Calculated properties

Task: estimate the DD-PBE0 on HSE06 geometries result for a substitutional manganese impurity at the yttrium site in cubic yttrium oxide (space group No. 206) (defect charge +1, S = 3/2, Y position (6 × O, d_avg = 2.28 Å), ~S₆ point symmetry).
Answer: total net spin on manganese atoms 3.20 electrons, total net spin on oxygen atoms -0.21 electrons and total net spin on yttrium atoms 0.01 electrons